the hafnium tantalum carbide Hf10Ta6C15 in No. 229 was studied in PBEsol, where its volume equals 12 Å³ per atom. ZrSnB2O6 in No. 148 was studied in r2SCAN+rVV10, where its formation energy equals -2.7 eV per atom. Within PBEsol, at the ground state's structure, Al2BeMgBaN4 in No. 87 is found to have an estimated depth of Ce³⁺'s 5d level below the conduction band of 0.53 eV. Within r2SCAN+rVV10, tin (Sn) in No. 96 is found to have a bulk modulus of 41 GPa. Measurements on Sn (β, I41/amd) find a bulk modulus of 55.081 GPa (isothermal). Within r²SCAN, the (0001) surface of IrAg12Au7Zn8 in R3m is found to have a surface energy of 0.9 J/m². Within r2SCAN+rVV10, a neutral S vacancy in Ca6Bi2S9 in P-31m (S-rich) is found to have a formation energy of 3.0 eV. Li4GeSe4 in No. 62 was studied in r2SCAN+rVV10, where its volume equals 21 Å³ per atom. Within r2SCAN+U+rVV10, copper bismuth oxide (Bi2CuO4) in No. 2 is found to have a density of 8.93 g/cm³ and an energy above competing phases of 66 meV/atom. Experiment gives Bi2CuO4 (kusachiite, P4/ncc) a density of 8.64 g/cm³ (X-ray density).